Simulation summary

r²SCAN-L run on tetragonal BaIr2BAs in No. 107 finished: density of states within about 0.2 eV of the Fermi level = 0.295 states/eV per atom
HSE12s run on monoclinic Co3PtNi2 in No. 12 finished: calculated band gap = 0.00 eV
rVV10 run on monoclinic Ta2W3S5Se5 in No. 8, neutral v_S (site 2 of 5), 30-atom cell, from the pure elements finished: formation energy = 3.26 eV
r²SCAN run on Ca2Pt3AuGe4 in C222, In substituting for Ge (site 1 of 3), 1 in 12 finished: lattice constant a = 6.193 Å, lattice constant b = 6.172 Å, lattice constant c = 10.17 Å, mean distance from the doped site to its 4 nearest neighbours = 2.661 Å, change in volume per atom = 1.290 %
mBEEF run on tetragonal Ba2CdH6 in No. 139, neutral Ba_Cd, 36-atom cell finished: calculated widest gap near the Fermi level = 1.891 eV, calculated gap between filled and empty levels = 1.891 eV
HSE06 run on C3NH5Br, two-dimensional (2D) nanosheet finished: ionization potential = 7.54 eV
r²SCAN run on L12 Fe3Ge, Ti_Ge, 1 in 8 (remark: doubtful) finished: density of states within about 0.4 eV of the Fermi level = 0.560 states/eV per atom, spin polarisation near the Fermi level = -16.90 %, net spin moment of the cell = 59.92 μB, largest spin moment on one atom = 2.709 μB
r²SCAN run on Sc4GaC2Bi in P-6m2, (11-20) surface, 8.4 Å film finished: work function = 2.82 eV
r²SCAN+D3(BJ) run on trigonal In2Ga2AsSb3 in No. 156, (11-20)-oriented surface, 11.0 Å film finished: ionization potential = 4.85 eV
r²SCAN run on trigonal Sc3ZnGa2 in No. 164, Sn_Ga (site 2 of 3), 1 in 12 finished: density of states within about 0.4 eV of the Fermi level = 0.520 states/eV per atom
r²SCAN run on orthorhombic GeGa2O4 in No. 40, H_O (site 1 of 3), 1 in 24 finished: calculated widest gap near the Fermi level = 2.059 eV, calculated gap between filled and empty levels = 0.753 eV
HSE06 run on monoclinic KGdPdO3 in No. 12, (100)-oriented surface, 6.3 Å film finished: calculated band gap = 2.33 eV
r²SCAN+rVV10 run on Cr2Pd2C in R-3m, (10-11) surface, 7.2 Å film (remark: doubtful: the run may have ended in a false, metastable or unconverged electronic or spin state) finished: net magnetic moment = 0.92 μB per atom
BEEF-vdW run on orthorhombic LaCo2Ga5 in No. 71, (100)-oriented surface, 6.0 Å film (remark: doubtful: it includes the strain energy of another functional's geometry) finished: surface energy = 1.19 J/m²
r²SCAN run on La2HfRuAs2O2 in P-4m2 finished: density of states within about 0.4 eV of the Fermi level = 0.257 states/eV per atom
BLYP run on RbZn4P3 in R-3m, C substituting for P (4-fold site), 1 in 12 (remark: doubtful) finished: net spin moment of the cell = 0.287 μB, largest spin moment on one atom = 0.017 μB
PET-OMat-S (machine-learned potential) run on Ga2S2Te, I_Te in a sheet, 1 in 12 finished: substitution energy = -0.33 eV
r²SCAN+D3(BJ) run on orthorhombic BiSbTe3 in No. 31, two-dimensional (2D) nanosheet, 1 layer finished: ionization potential = 5.16 eV
r²SCAN run on monoclinic FeSeS in No. 14, (010)-oriented surface, 11.0 Å film finished: calculated band gap = 0.34 eV
PBEsol run on orthorhombic Au4Pd3 in No. 71 finished: density of states within about 0.4 eV of the Fermi level = 0.699 states/eV per atom, shear modulus (Hill average) = 49.29 GPa, Young's modulus (Hill average) = 136.0 GPa, highest zone-centre vibration of the computed cell = 187.7 cm⁻¹, Poisson's ratio (Hill average) = 0.380, longitudinal speed of sound in a polycrystal = 3.921 km/s
HSE06 run on triclinic Mo5WFe2S8 in No. 1 (remark: doubtful: the cells may be in different spin or electronic states, so their differences needn't come from the stated change) finished: largest spin moment on one atom = 3.575 μB
HSE06 run on BaIr2Sn2 in P4/nmm finished: calculated band gap = 0.00 eV
PBEsol run on rhombohedral Sn2Ge3Se2Te3 in No. 160 finished: formation energy = -0.22 eV per atom
HLE17 run on BiAlO3, (100)-oriented film, about 8 Å thick (on the ordered crystal's own axes), with La for the outermost Bi finished: ionization potential = 7.28 eV